Compound, Symmetry, Method, Remark, Bulk over shear modulus, Longitudinal sound speed [km/s], Transverse sound speed [km/s], Mean sound speed [km/s], Debye temperature [K], Minimum lattice thermal conductivity [W/(m K)]
Hf2Pd2Zn3, C2/m, DFT-r2SCAN, "metallic, and in good metals electrons carry most of the heat", 2.43, 4.47, 2.31, 2.58, 302, 0.78
LiRb2PO4, "Cmc2_1, #36", DFT-r2SCAN, -, 2.58, 4.06, 2.05, 2.30, 275, 0.73
manganese scandium chromium selenide MnScCr2Se6, "R3, #146", DFT-r2SCAN, "metallic, and in good metals electrons carry most of the heat", 2.48, 4.63, 2.37, 2.66, 285, 0.68
CaPt2Al2 intermetallic, "P4/nmm, #129", DFT-r2SCAN, "metallic, and in good metals electrons carry most of the heat", 3.79, 4.29, 1.89, 2.14, 241, 0.64
chromium manganese aluminum boride CrMnAlB2, "Amm2, #38", DFT-r2SCAN, "metallic, and in good metals electrons carry most of the heat", 1.05, 8.49, 5.49, 6.03, 851, 2.4
Hf3TaRu2 intermetallic, "P4/mmm, #123", DFT-r2SCAN, "metallic, and in good metals electrons carry most of the heat", 1.97, 4.62, 2.54, 2.84, 323, 0.79
Ga2Ir2FeTi2Mg, "P-4m2, #115", DFT-r2SCAN, "metallic, and in good metals electrons carry most of the heat", 2.52, 5.08, 2.59, 2.90, 355, 0.96
Ca2MgIn2 intermetallic, "C2/m, #12", DFT-r2SCAN, "metallic, and in good metals electrons carry most of the heat", 1.98, 3.97, 2.18, 2.43, 235, 0.49
Sr3Cu8Sn4 intermetallic, "P6_3mc, #186", DFT-r2SCAN, "metallic, and in good metals electrons carry most of the heat", 1.96, 4.03, 2.22, 2.48, 274, 0.65
PbTeF6, "P2_1/c, #14", DFT-r2SCAN, -, 1.57, 2.75, 1.61, 1.79, 214, 0.54
Sc3PdAl12 intermetallic, "P4/mmm, #123", DFT-r2SCAN, "metallic, and in good metals electrons carry most of the heat", 1.37, 7.45, 4.53, 5.00, 584, 1.4
InZr4PN2, "P-6m2, #187", DFT-r2SCAN, "metallic, and in good metals electrons carry most of the heat", 1.60, 6.53, 3.82, 4.23, 496, 1.2
YPt2ZnAl intermetallic, "I-4m2, #119", DFT-r2SCAN, "metallic, and in good metals electrons carry most of the heat", 4.31, 4.08, 1.72, 1.94, 220, 0.60
half-Heusler RhZrSb, -, DFT-r2SCAN, -, 2.15, 5.35, 2.87, 3.20, 347, 0.82
spinel Co3Se4, -, DFT-r2SCAN, -, 1.81, 4.86, 2.74, 3.05, 348, 0.85
Y4SbP2, Cmcm, r²SCAN+rVV10, "metallic, and in good metals electrons carry most of the heat", 1.82, 5.22, 2.94, 3.27, 329, 0.71
scandium magnesium boride ScMgB4, "Immm, #71", DFT-r2SCAN, "metallic, and in good metals electrons carry most of the heat", 1.04, 11.2, 7.30, 8.01, 1113, 3.1
Sr2AgB2O6, "C2/m, #12", DFT-r2SCAN, -, 2.76, 4.96, 2.45, 2.75, 352, 1.0
TbPdZn, P-62m, DFT-r2SCAN, "metallic, and in good metals electrons carry most of the heat", 3.60, 3.76, 1.69, 1.91, 211, 0.55
Sr7Ni intermetallic, "C2/c, #15", DFT-r2SCAN, "metallic, and in good metals electrons carry most of the heat", 1.63, 2.91, 1.69, 1.87, 152, 0.26
MnAl2(PO4)2(OH)2·8H2O, P-1, r²SCAN+U, -, 1.77, 6.65, 3.78, 4.20, 620, 1.9
barium gallium aluminum oxide BaGaAlO4, "C2, #5", DFT-r2SCAN, -, 2.01, 5.31, 2.90, 3.24, 388, 1.0
barium palladium chloride BaPdCl4, "Pbcn, #60", r²SCAN+rVV10, -, 2.57, 3.33, 1.68, 1.89, 189, 0.42
C8H5FeNO2S, "P2_1/m, #11", r²SCAN+rVV10, -, 2.04, 3.31, 1.80, 2.01, 263, 0.74
Hg3TeS2, "Cc, #9", r²SCAN+rVV10, -, 4.14, 3.02, 1.29, 1.46, 143, 0.34
Y3PdIn3Ge2, P-62m, DFT-r2SCAN, "metallic, and in good metals electrons carry most of the heat", 2.13, 4.31, 2.32, 2.59, 274, 0.63
titanium nickel silicide TiNi12Si3, "P4/mmm, #123", DFT-r2SCAN, "metallic, and in good metals electrons carry most of the heat", 2.13, 6.82, 3.67, 4.09, 554, 1.6
Sc5Ir4Zn intermetallic, "P4/mmm, #123", DFT-r2SCAN, "metallic, and in good metals electrons carry most of the heat", 1.89, 4.93, 2.75, 3.06, 355, 0.88
Pd3P2Se6S2, "P-3m1, #164", r²SCAN+rVV10, -, 1.83, 2.60, 1.46, 1.63, 166, 0.36
Mg(NO3)2·2H2O, "P2_1/c, #14", r²SCAN+rVV10, -, 1.44, 4.90, 2.94, 3.25, 458, 1.3
scandium gold nitride Sc3AuN, "Imma, #74", DFT-r2SCAN, "metallic, and in good metals electrons carry most of the heat", 2.09, 5.57, 3.01, 3.36, 390, 0.98
Al3RhSc2YSi2, "Amm2, #38", DFT-r2SCAN, "metallic, and in good metals electrons carry most of the heat", 1.34, 7.18, 4.39, 4.85, 553, 1.3